Calculated properties

According to SevenNet-l3i5 (machine-learned potential), a neutral Pt interstitial in Pt₂Te₃ (C2/m, monoclinic) (supercell size: 30 atoms, chemical potential limit: Pt-rich) (remark: doubtful: it includes the strain energy of another functional's geometry) has a defect formation energy of 0.94 eV.
According to PET-OMAD-S (machine-learned potential), Sc4AlGaN6 (Cm) has a bulk modulus of 212 GPa.